Computed values

crystal & space group & case & theory & remark & average distance from the Ge site to its 4 nearest neighbors [Å] \\
\hline
monoclinic Ge₂NiP₃ & Cm & - & r2SCAN & - & 2.371 \\
Ba2Zn2Ge & C2/c & on the lattice of Ba2Zn2Sn & r2SCAN & doubtful: the cells may differ in a second way, such as a distortion that only some of them made, so their differences needn't come from the stated change & 2.731 \\